Simulation summary

| crystal | case | method | remark | ¹⁷O quadrupole coupling constant (C_Q) [MHz] |
|---|---|---|---|---|
| InGaZnO4 in the amorphous phase | O atom (bonded to 1 In, 1 Ga and 1 Zn; 3.85 Å from the defect) at interstitial H (charge -1; as a hydroxyl; nearest metals Zn at 2.3 Å, In at 2.4 Å, Zn at 2.4 Å, Zn at 2.5 Å and Zn at 2.8 Å) | HSE06 on r2SCAN geometries | such values missed their lab check; a learned potential made the glass; it may ionize in a larger cell; metals trap two of the electrons, and in HSE06 such forms are almost never as stable as charge +1; includes a lasting rearrangement of the glass | 5.15 |